Computed values

Compound, Symmetry, Theory, Remark, Result
ZnIn15O24, R-3, DFT-r2SCAN, the magnetic order is undecided, largest atom-resolved magnetic moment 0.15 μ_B; Js 0.02 T; ferromagnetic stabilization energy relative to the lowest competing magnetic order 0.0 meV per magnetic atom
GdBi30CrSe40S8, P1, r2SCAN+rVV10, the magnetic order is undecided, largest atom-resolved magnetic moment 6.98 μ_B; Js 0.02 T; ferromagnetic stabilization energy relative to the lowest competing magnetic order -1 meV per magnetic atom
LiMg2NiO4, Cmce, r2SCAN+U, the magnetic order is undecided, largest atom-resolved magnetic moment 1.14 μ_B; Js 0.00 T; ferromagnetic stabilization energy relative to the lowest competing magnetic order 0.0 meV per magnetic atom
AcO, R-3m, r2SCAN+rVV10, the magnetic order is undecided, largest atom-resolved magnetic moment 0.07 μ_B; Js 0.08 T; absolute DOS spin polarization at EF 8 %